First-principles data

SnCa6GeO2 [Pmma], 2 + 2 superlattice by HSE → average nearest-neighbor distance around Ge (CN = 12) 3.358 Å